Simulation summary

O-vacancy defect in low-density a-InGaZnO4 (5.53 g cm⁻³) (realization no. 4 of the 168-atom cell, electron chemical potential at the CBM, atomic reference ½O2) was studied in DFT (r2SCAN) (remark: a learned potential made the glass; not checked against measurements), where its formation energy at the most stable site (charge 0) equals 2.45 eV.